[r²SCAN-D4/SMD//B3LYP-D4] reaction Si(OH)3-OSn(OH)3 + H2O assisted by H3PO4 (aqueous Si–O cleavage, Sn silicate cluster model), 3 further explicit waters, etchant at 1 mol/L, associative path (remark: this method missed its lab check; in ωB97M-V/SMD it lies below a neighboring minimum, so is no barrier from that side; includes the metal's uptake of water; the metal may hold too few waters; forms with a further bridge, which can be much lower, were left out): Gibbs energy of the third transition state relative to the separated reactants (H transfer, 25 °C) = -16.4 kJ/mol
[PBE0-D3(BJ)/SMD//B3LYP-D4] the aqueous cleavage of the Si-O bond of Si(OH)F2-OH by HF with H3PO4, 3 further explicit waters, etchant at 1 mol/L, its parts already together, associative path (remark: this method missed its lab check; a structure keeps a stray imaginary mode): Gibbs energy of the third transition state relative to the separated reactants (Si-O breaks, 25 °C) = 26.9 kJ/mol
[PBE0-D3(BJ)/SMD//B3LYP-D4] the aqueous cleavage of the Si-P bond of SiF3-PH2 (a cluster model of phosphorus-doped silicon) by OH⁻, 3 further explicit waters, etchant at 1 mol/L, associative path (remark: this method missed its lab check; in ωB97M-V/SMD it lies below a neighboring minimum, so is no barrier from that side): Gibbs energy of the third transition state relative to the separated reactants (H transfer, 25 °C) = -40.0 kJ/mol
[PBE0-D3(BJ)/SMD//B3LYP-D4] aqueous-phase scission of the silicon–oxygen bond in Si(OSiH3)2F-OSiH3 (a molecular model for SiO2) by H2SO4, 3 further explicit waters, etchant at 1 mol/L, its parts already together, associative path (remark: this method missed its lab check): Gibbs energy of the third transition state relative to the separated reactants (Si-O breaks, 25 °C) = 75.7 kJ/mol
[ωB97M-V/SMD//B3LYP-D4] aqueous-phase scission of the indium–arsenic bond in In(OH)2(H2O)-AsH2 (a molecular model for InAs) by HF, 3 further explicit waters, etchant at 1 mol/L, a path on which the metal first binds the new group (remark: this method missed its lab check; in ωB97M-V/SMD it lies below a neighboring minimum, so is no barrier from that side; includes the metal's uptake of water; the metal may hold too few waters): Gibbs energy of the third transition state relative to the separated reactants (In-As breaks, 25 °C) = 13.6 kJ/mol
[ωB97M-V/SMD//B3LYP-D4] the aqueous cleavage of the Sn-O bond of Sn(OH)-OSnOH (a cluster model of SnO) by HF2⁻, 3 further explicit waters, etchant at 1 mol/L, a path on which the metal first binds the new group (remark: this method missed its lab check; no saddle was found, so a constrained structure stands in for it; includes the metal's uptake of water; the metal may hold too few waters; forms with a further bridge, which can be much lower, were left out): Gibbs energy of the third transition state relative to the separated reactants (Sn-O breaks, 25 °C) = -86.0 kJ/mol
[ωB97M-V/SMD//B3LYP-D4] the aqueous cleavage of the Si-H bond of SiH(CH3)2-H (a cluster model of hydrogen-rich SiC or SiCO) by OH⁻, 3 further explicit waters, etchant at 1 mol/L, associative path (remark: this method missed its lab check; in ωB97M-V/SMD it lies below a neighboring minimum, so is no barrier from that side): Gibbs energy of the third transition state relative to the separated reactants (H transfer, 25 °C) = 35.4 kJ/mol
[PBE0-D3(BJ)/SMD//B3LYP-D4] Si(OH)F2–GeH3 + H2O (aqueous Si–Ge cleavage, SiGe cluster model), 3 further explicit waters, in pure water, associative path (remark: this method missed its lab check; in ωB97M-V/SMD it lies below a neighboring minimum, so is no barrier from that side): Gibbs energy of the third transition state relative to the separated reactants (2 H transfers, 25 °C) = 42.6 kJ/mol
[ωB97M-V/C-PCM//B3LYP-D4] HO2⁻ (O-O intact) cleavage of the Ta-N bond of TaO(OH)2-NHTaO(OH)2 in aqueous solution, a cluster model of the oxidised surface of Ta nitride, 3 further explicit waters, etchant at 1 mol/L, a path on which the metal first binds the new group (remark: this method missed its lab check; in ωB97M-V/SMD it lies below a neighboring minimum, so is no barrier from that side; includes the metal's uptake of water; the metal may hold too few waters; forms with a further bridge, which can be much lower, were left out): Gibbs energy of the third transition state relative to the separated reactants (H transfer, 25 °C) = -252.0 kJ/mol
[ωB97M-V/SMD//B3LYP-D4] aq. H2O2 oxidation of Ga(OH)2(H2O)-PH2 (Ga-P bond, GaP cluster model), no further explicit waters, etchant at 1 mol/L, multistep oxidation (remark: this method missed its lab check; probably too high, as this functional overestimates saddles with a long O-O bond; includes the metal's uptake of water; the metal may hold too few waters): Gibbs energy of the third transition state relative to the separated reactants (P-O forms, Ga-P breaks, O-O breaks and H transfer, 25 °C) = 99.0 kJ/mol
[PBE0-D3(BJ)/SMD//B3LYP-D4] the aqueous cleavage of the Si-Si bond of SiHF-Si on an edge of a ten-atom cage cut from silicon and capped with H, as on a (100) face (a cluster model of silicon) by F⁻ with NH4⁺, 3 further explicit waters, etchant at 1 mol/L, its parts already together, associative path (remark: this method missed its lab check; in ωB97M-V/SMD it lies below a neighboring minimum, so is no barrier from that side): Gibbs energy of the third transition state relative to the separated reactants (Si-O forms, 25 °C) = 65.3 kJ/mol
[r²SCAN-D4/SMD//B3LYP-D4] aqueous-phase scission of the tantalum–oxygen bond in TaO(OH)2-OTaO(OH)2 (a molecular model for Ta2O5) by the HF2⁻ ion, no further explicit waters, etchant at 1 mol/L, a path on which the metal first binds the new group (remark: this method missed its lab check; no saddle was found, so a constrained structure stands in for it; includes the metal's uptake of water; the metal may hold too few waters; with so few waters the separated reactants lie too high, so the etchant seems too reactive; forms with a further bridge, which can be much lower, were left out): Gibbs energy of the third transition state relative to the separated reactants (Ta-O breaks, 25 °C) = -65.9 kJ/mol